Calculated properties

compound, system, theory, remark, result
"surface-bound HfCl2 on (210)-oriented HfSi (silicon termination, axial lengths b < c < a)", -, RPBE//rev-vdW-DF2, the same calculation in rev-vdW-DF2 missed its lab check, "formation energy relative to Hf(s), HCl(g) and H2(g) -3.32 eV"
Al(CH3)Cp adsorbed on Al/Rh-terminated RhAl(110), -, optB88-vdW//rev-vdW-DF2, the same calculation in rev-vdW-DF2 missed its lab check, "formation energy relative to Al(s), CH4(g) and H2(g) 3.96 eV"
CH3CH(CH2)CH3 adsorbate on the Al/Co-terminated CoAl(110) facet, -, r2SCAN+rVV10//rev-vdW-DF2, the same calculation in rev-vdW-DF2 missed its lab check; the slab's lower magnetic state isn't used, formation energy ΔE_f with respect to gaseous CH4 and H2 2.10 eV
O(ads) on Mo(110) with an existing CO coverage of 7.1 nm⁻², 1.12 nm² cell, r2SCAN+rVV10//rev-vdW-DF2, the same calculation in rev-vdW-DF2 missed its lab check on clean surfaces, formation energy ΔE_f with respect to gaseous H2O and H2 -1.79 eV; ΔΔE_ads vs. clean surface (positive = weaker binding) 0.13 eV
low-density a-InGaZnO4 (5.53 g/cm³) with interstitial O, "at a site where it rests at charge 0 as a peroxide ion, with O bonded to Zn at 2.00 Å, Ga at 2.05 Å, In at 2.38 Å, and O bonded to Zn at 1.97 Å, Zn at 2.11 Å, Fermi level at the conduction band minimum, against ½O2", DD-PBE0, "a learned potential made the glass; not checked against measurements, and a related check on crystals missed; one site in one model", charged-state formation energy (q = 0) 0.97 eV
SiH3 on Si-terminated C54 TiSi2(111) with 17.6 preadsorbed Si atoms per nm², 1.36 nm² cell, r2SCAN+rVV10//rev-vdW-DF2, the same calculation in rev-vdW-DF2 missed its lab check on clean surfaces; the surface itself rearranges; the layer rearranges into a lower form than its reference; the layer has a lower arrangement that the search missed; the search may have missed a lower arrangement of the layer, formation energy ΔE_f with respect to gaseous SiH4 and H2 -1.04 eV; ΔΔE_ads vs. clean surface (positive = weaker binding) -0.61 eV
CHCHCH adsorbed on Rh(211), -, r2SCAN+rVV10//rev-vdW-DF2, the same calculation in rev-vdW-DF2 missed its lab check; the slab's lower magnetic state isn't used, formation energy ΔE_f with respect to gaseous CH4 and H2 2.50 eV
adsorbed SiH3SiH2 on a NiSi(111) surface terminated by nickel and silicon and already carrying 1.9 acetylacetonate ligands per square nanometer, "1.54 nm² cell, acac: acetylacetonate", rev-vdW-DF2, this method missed its lab check on clean surfaces, formation energy ΔE_f with respect to gaseous SiH4 and H2 -0.78 eV
SiH2CH2CHCH2 adsorbed on Si-terminated IrSi(011) (axes b < a < c), -, r2SCAN+rVV10//rev-vdW-DF2, the same calculation in rev-vdW-DF2 missed its lab check, "ΔE_form with CH4, SiH4 and H2 gases as the energy reference 0.46 eV"
"O_i defect in amorphous In-Ga-Zn oxide, cation ratio In:Ga:Zn = 3:1:1", "at a site where it rests at charge 0 as a peroxide ion, with O bonded to In at 2.19 Å, In at 2.25 Å, and O bonded to Zn at 2.05 Å, In at 2.23 Å, Fermi level at the conduction band minimum, against ½O2", DD-PBE0, "a learned potential made the glass; not checked against measurements, and a related check on crystals missed; a single hole may be bound too weakly; one site in one model", charged-state formation energy (q = -1) 0.32 eV
Ni(CH2CHCH) adsorbed on Ni-terminated δ-Ni2Si(100) (axes b < a < c), -, optB88-vdW//rev-vdW-DF2, the same calculation in rev-vdW-DF2 missed its lab check, "formation energy relative to Ni(s), CH4(g) and H2(g) 2.88 eV"
N_O defect in a-In-Ga-Zn-O with a cation ratio of In:Ga:Zn = 1:4:1, "at an O site originally bonded to Ga at 1.81 Å, Ga at 1.93 Å, Ga at 1.94 Å, Fermi level at the conduction band minimum, against ½N2 and ½O2", HSE06 (relaxed in HSE06), "a learned potential made the glass; not checked against measurements, and a related check on crystals missed; one site in one model; includes a lasting rearrangement of the glass", charged-state formation energy (q = -1) 2.91 eV